[DD-RSH-CAM] anatase TiO2 (I41/amd), Zr on Ti's site (remark: this charge state isn't settled): d_min(Zr–O), q = +2 = 1.96 Å, Δr(Zr) from the lattice site, q = +2 = 0.08 Å, d_min(Zr–O), q = 0 = 2.03 Å, Δr(Zr) from the lattice site, q = 0 = 0.00 Å
[HSE] rutile SnO2 (P42/mnm), Zr on Sn's site: d_min(Zr–O), q = 0 = 2.09 Å, Δr(Zr) from the lattice site, q = 0 = 0.00 Å
[DD-RSH-CAM] tetragonal O3PbTi, Zr_{Pb} defect: d_min(Zr–O), q = +2 = 2.13 Å, Δr(Zr) from the lattice site, q = +2 = 0.27 Å, d_min(Zr–O), q = +1 = 2.17 Å, Δr(Zr) from the lattice site, q = +1 = 0.26 Å
[r²SCAN] tetragonal perovskite BaO3Ti, Zr_{Ba} defect (remark: the perfect host is probably unstable at 0 K): d_min(Zr–O), q = +2 = 2.06 Å, Δr(Zr) from the lattice site, q = +2 = 0.81 Å